When Si on Ga's site next to a vacancy of Ga in zinc-blende GaAs in F-43m (charge -2, atom: As with 3 Ga at 2.42 Å, 2.2 Å from the defect) is calculated with r2SCAN, the ground-state partial charge on arsenic from Bader analysis is -0.53 e and the change in As Bader charge relative to the perfect crystal is 0.14 e.
When As on Ge's site at the intrinsic stacking fault on (111) in Ge in Fd-3m (charge +1) is calculated with r2SCAN (VASP), the QTAIM charge of As in the site adjacent to the fault plane is -0.4 e, the d_min(As–Ge) at the site closest to the fault plane is 2.506 Å, the off-center displacement of As at the site closest to the fault plane is 0.00 Å, the Bader charge on As in the bulk-like region far from the fault is -0.4 e, the distance from As to its nearest Ge neighbor in the bulk-like region far from the fault is 2.506 Å and the off-site shift Δr(As) at a site remote from the fault is 0.00 Å.
We ran r2SCAN on a titanium-for-gallium substitution in CuAu-I ordered GaInAs2 (In and Ga in alternate (001) planes (the real alloy is mostly random), charge +1, atom: As with 1 Ti at 2.48 Å, 1 Ga at 2.51 Å and 2 In at 2.67 Å, 2.5 Å from the defect) and found that its ground-state partial charge on arsenic from Bader analysis is -0.89 e and its change in As Bader charge relative to the perfect crystal is -0.20 e.
We ran r2SCAN on an arsenic-for-nitrogen substitution in gallium(III) nitride (GaN) (charge 0, atom: As with 4 Ga at 2.25 to 2.26 Å, part of the defect) and found that its ground-state partial charge on arsenic from Bader analysis is -0.95 e.
We ran r2SCAN on an arsenic-on-aluminum antisite in aluminum arsenide (AlAs) (charge 0, atom: As with 4 As at 2.59 to 2.61 Å, part of the defect) and found that its ground-state partial charge on arsenic from Bader analysis is 0.24 e and its change in As Bader charge relative to the perfect crystal is 2.23 e.
When As on N's site at the I2 stacking fault on (0001) in AlN in P63mc (charge 0) is calculated with r2SCAN, the QTAIM charge of As in the site adjacent to the fault plane is -2.29 e, the nearest-neighbor distance of As on the site nearest the fault plane is 2.23 Å, the Bader charge on As in the bulk-like region far from the fault is -2.31 e, the d_NN(As) far from the fault is 2.228 Å and the relaxation volume at a bulk-like site far from the fault plane is 17.8 Å^3.
When substitutional As on the Si site at the (5,3) triple Shockley stacking fault on the (0001) plane in silicon carbide (SiC) in #186 (4H polytype, Zhdanov stacking sequence running towards the silicon face, in the +1 charge state) is calculated with r2SCAN (VASP), the QTAIM charge of As in the site adjacent to the fault plane is 1.3 e, the d_min(As–C) at the site closest to the fault plane is 1.927 Å, the off-center displacement of As at the site closest to the fault plane is 0.00 Å, the Bader charge on As in the bulk-like region far from the fault is 1.3 e, the distance from As to its nearest C neighbor in the bulk-like region far from the fault is 1.923 Å and the off-site shift Δr(As) at a site remote from the fault is 0.01 Å.
We ran r2SCAN on the complex formed by a boron-for-silicon substitution and an arsenic-for-silicon substitution in alpha-quartz silicon dioxide (charge 0, atom: As with 4 O at 1.64 to 1.71 Å, part of the defect) and found that its ground-state partial charge on arsenic from Bader analysis is 2.78 e.
When As substituting for Ru at the (111) coherent twin boundary in ruthenium metal (Ru) in #225 is calculated with r2SCAN, the QTAIM charge of As in the site adjacent to the fault plane is -0.17 e, the nearest-neighbor distance of As on the site nearest the fault plane is 2.687 Å, the Bader charge on As in the bulk-like region far from the fault is -0.20 e, the d_NN(As) far from the fault is 2.726 Å and the relaxation volume at a bulk-like site far from the fault plane is 1.8 Å^3.